We ran r2SCAN meta-GGA on Tl3VO4 (space group P213, No. 198) and found that its magnetic moment is 0.00 Bohr magnetons per atom.
We ran r2SCAN meta-GGA on Sr2FeSb4 (space group C2) and found that its magnetic moment is 0.00 Bohr magnetons per atom.